## wurtzite aluminum nitride, Ca–Zr complex (Ca_Al–Zr_Al), charge -1, spin 1/2, about Cs symmetry, nucleus: Ca with 4 N at 2.19 to 2.26 Å, part of the defect, 3.23 Å from the atom with the most spin
DD-PBE0 on HSE06 geometries results
quadrupole coupling eQVzz/h of ⁴³Ca: -1.30 MHz
net spin on the atom (in its Voronoi cell): 0.030 electrons

## α-aluminum oxide (space group R-3c, rhombohedral), C–Ca complex (C_O–Ca_Al), charge 0, spin 1/2, about C1 symmetry, nucleus: Ca with 5 O at 2.10 to 2.48 Å and 1 C at 2.31 Å, part of the defect, 2.31 Å from the atom with the most spin
PBEsol on HSE06 geometries results
remark: this charge is never the stable one
quadrupole coupling eQVzz/h of ⁴³Ca: -5.27 MHz
net spin on the atom (in its Voronoi cell): 0.010 electrons